pristine iridium (111) substrate, surface Ir atom (bonded to 9 Ir, and to C of the adsorbate; 0.2 Å above the adsorbate-free surface's top heavy atom; one of 2 alike) beside reacted Cr(CO)6 (split into C4CrO4 (on Ir) and 2 × CO (on Ir)), adsorbed at a surface density of 0.98 × 10¹⁴ per cm²
functional: RPBE ΔSCF on r2SCAN+rVV10 geometries
remark: its lab check passed, but had no case like this; other products may be lower
binding energy E_b of the iridium 4f7/2 level with respect to the Fermi energy after calibration to one experimental line: 61.06 eV
ΔE_B(Ir 4f7/2) relative to the substrate line: 0.25 eV